* α-cristobalite SiO2(101) with single silanols (one OH per surface Si) at 4.9 per nm², reaction O-H* + Co(EtCp)2 → O-Co(EtCp)* + EtCpH (first ligand exchange), 1.63 nm² supercell: transition-state theory on r2SCAN+rVV10 (remark: this method missed its lab check on barriers; a spin crossing wasn't calculated; the products lie above the transition state) base-10 logarithm of the rate constant (s⁻¹) at 100 °C, with the adsorbed state as the initial state -2.8, base-10 logarithm of the rate constant (s⁻¹) at 200 °C, with the adsorbed state as the initial state 0.5, base-10 logarithm of the rate constant (s⁻¹) at 300 °C, with the adsorbed state as the initial state 2.6, base-10 logarithm of the rate constant (s⁻¹) at 400 °C, with the adsorbed state as the initial state 4.1